MgNiN (P4/mmm), (110) slab, 6.6 Å film by PBEsol (remark: doubtful) → magnetization M 0.0 Bohr magnetons per atom
Li6UO6 (R-3m), (10-11) slab, 5.2 Å film by HSEsol → electron affinity 1.6 eV